Computed values

## Co3Pd2Ni5 (Cm, #8), neutral Pd monovacancy (next to 2 Co, 6 Ni and 5 Pd), 30-atom cell
PBEsol+DMFT results
largest paramagnetic-state d-shell local moment at long times: 1.514 Bohr magnetons
max. d-shell μ_inst: 1.857 Bohr magnetons